Calculated properties

r²SCAN gives Ta2WN3 [P-62m] a bulk modulus of 335 GPa.
r²SCAN gives Zn7In2As2Se7 [F222] a bulk modulus of 62 GPa.
r²SCAN predicts that Sn3VMo3SbO16 [Pm] has a bulk modulus of 20 GPa.
r²SCAN predicts that LiYO2 [R-3m] has a bulk modulus of 91 GPa.